Simulation summary

clean (11-20) face of InN, reaction Sc (adatom) + In (top layer) → Sc (top layer) + In (adatom) (an adatom's exchange into the top layer), 1.40 nm² supercell by r²SCAN+rVV10 (remark: not checked against measurements) => Ea (relative to an intermediate) 0.05 eV, Ea,rev 3.53 eV, overall reaction barrier, maximum energy rise from any state to a subsequent state 0.05 eV
hydroxylated α-Al2O3(0001) surface (15.3 bridging OH nm⁻²), reaction O-H* + AlBr3 → O-AlBr2* + HBr (first ligand exchange), 1.37 nm² supercell by r²SCAN+rVV10 (remark: this method missed its lab check on barriers) => activation energy from the adsorbed state 1.18 eV, apparent activation energy (TS relative to the separated reactants) -1.80 eV, activation energy of the reverse reaction starting from the adsorbed products 0.35 eV, effective energy barrier including the desorption step (largest climb from any state to any later state) 1.41 eV
LaF3(0001) surface, ligand transfer F* + SiBr4 → Br* + SiFBr3, which hands Br to a top La atom (originally bonded to 9 F), 1.33 nm² supercell by ωB97M-V//r²SCAN+rVV10 (remark: r2SCAN+rVV10 missed its lab check on barriers) => activation energy from the adsorbed state 0.27 eV, energy of the transition state relative to the isolated reactants -0.43 eV, Ea,rev (from the adsorbed products) 1.12 eV, overall activation barrier including product desorption (maximum energy increase from any state to a subsequent one) 0.72 eV
low-cristobalite SiO2(101) with 4.9 single silanol groups per square nanometre, reaction O-AlMe(OiPr)* → O-AlHMe* + Me2C=O (β-hydride elimination; following O-H* + AlMe2(OiPr) → O-AlMe(OiPr)* + CH4; the grafted Al is bonded to one O and one OH of the surface), 1.63 nm² supercell by rev-vdW-DF2//r²SCAN+rVV10 (remark: not checked against measurements; a higher saddle may lie on the way) => activation energy barrier (Ea) 2.31 eV, activation energy of the reverse reaction starting from the adsorbed products 0.53 eV, effective energy barrier including the desorption step (largest climb from any state to any later state) 2.54 eV
clean TiN(100), reaction [C5H7O2]* + WCl5 → Cl* + [C5H7O2]WCl4* at a full inhibitor layer of acetylacetone (enol) (bound by Hacac → C5H7O2* + ½ H2; 3.4 per nm²), surface cell area 1.78 nm² by rev-vdW-DF2//r²SCAN+rVV10 (remark: not checked against measurements; the adsorbed precursor is ionized, so this holds only at about one per cell) => activation barrier from the adsorbed state 2.24 eV
hydrogenated amorphous silicon, with 10% H (modelled as H12Si108), reaction Si-H + H2O → Si-OH + H2 of one molecule with one Si-H bond, mean over 3 typical bonds by rev-vdW-DF2 on r²SCAN+rVV10 geometries (remark: barely checked against measurements; a learned potential made the glass; probably about 0.2 eV too low, to judge by coupled cluster on molecules) => ΔE‡ relative to the molecule's lowest minimum beside the bond 1.12 eV
Cu2O(100) with 5.6 bridging OH per 100 Å² (model for the native oxide on copper), reaction O-H* + Mo(C6H6)2 → O-Mo(C6H6)(C6H6·H)*, surface cell area 1.43 nm² by r²SCAN+rVV10 (remark: this method missed its lab check on barriers; a lower path may exist) => activation barrier from the adsorbed state 1.45 eV
Cl-covered Si(001)-2×1, with one P atom just under the site, reaction GeH4(g) + Cl* → H* + GeH3Cl(g) (exchange with a surface group; the two bonds swap partners) at a surface Si atom, 2.36 nm² cell by HSE06-D3(BJ)//r²SCAN+rVV10 (remark: not checked against measurements; a lower path may exist; its electronic state is in doubt) => activation energy from the adsorbed state 1.64 eV, apparent activation energy (TS relative to the separated reactants) 1.44 eV, activation energy of the reverse reaction starting from the adsorbed products 1.14 eV
H-covered Ge(001)-2×1, reaction H* + H* → H2(g) (recombinative desorption; both atoms leave one Ge atom) with both atoms from the first of two neighbouring top atoms that aren't dimerised (GeH-H and SnH-H), 2.56 nm² supercell by ωB97M-V//r²SCAN+rVV10 (remark: r2SCAN+rVV10 missed its lab check on barriers) => activation energy barrier (Ea) 1.82 eV, activation energy of the reverse reaction starting from the adsorbed products 0.74 eV
Si(001) 2×1 surface, H-terminated away from the reaction site, with one C atom immediately beneath the site, reaction Cl* + H* → HCl(g) (recombinative desorption) at neighbouring atoms of two dimers in one row (Si-Cl and Si-H), 2.36 nm² supercell by RPBE//r²SCAN+rVV10 (remark: r2SCAN+rVV10 missed its lab check on barriers; the saddle may be that of another motion) => activation energy barrier (Ea) 2.68 eV, activation energy of the reverse reaction starting from the adsorbed products -0.11 eV, effective energy barrier including the desorption step (largest climb from any state to any later state) 2.79 eV
bare W(110), reaction MoCl5 → MoCl4* + Cl* at a full inhibitor layer of thiophene (bound by thiophene → C4H4S*; 2.7 per nm²), 1.48 nm² cell by rev-vdW-DF2//r²SCAN+rVV10 (remark: not checked against measurements; from a constrained structure, not a true saddle; the adsorbed precursor is ionized, so this holds only at about one per cell) => activation barrier from the adsorbed state 0.64 eV
otherwise clean adatom-terminated Si(111)(2×2), reaction Cl* + H* → HCl(g) (recombinative desorption) at an adatom and the nearest rest atom (Ge-Cl and Ge-H), 1.54 nm² supercell by RPBE//r²SCAN+rVV10 (remark: r2SCAN+rVV10 missed its lab check on barriers) => activation energy barrier (Ea) 1.79 eV, activation energy of the reverse reaction starting from the adsorbed products 0.16 eV